DFT results

crystal & system & theory & result \\
\hline
m-hafnium dioxide & point defect Co_{i}, charge +3, spin 1, about Ci symmetry, nucleus: O with 1 Co at 1.84 Å and 3 Hf at 2.19 to 2.28 Å, 1.84 Å from the atom with the most spin, mean of 2 alike & HSE & isotropic ¹⁷O hyperfine constant A_iso -2.61 MHz; ¹⁷O anisotropic HFCC A_aniso (A∥ = A_iso + 2A_aniso) -3.36 MHz; quadrupolar coupling constant χ of oxygen-17 -5.22 MHz; electric field gradient asymmetry parameter 0.78; Voronoi spin population of the atom -0.009 electrons; integrated p spin density inside the atomic PAW sphere -0.012 electrons \\
alpha-quartz silicon dioxide & point defect Cu_{Si}, charge 0, spin 3/2, about C2 symmetry, nucleus: O with 2 Si at 1.61 Å, 4.25 Å from the atom with the most spin, mean of 2 alike & PBEsol on HSE06 geometries & isotropic ¹⁷O hyperfine constant A_iso -3.04 MHz; ¹⁷O anisotropic HFCC A_aniso (A∥ = A_iso + 2A_aniso) -1.14 MHz; quadrupolar coupling constant χ of oxygen-17 -5.03 MHz; Voronoi spin population of the atom 0.022 electrons \\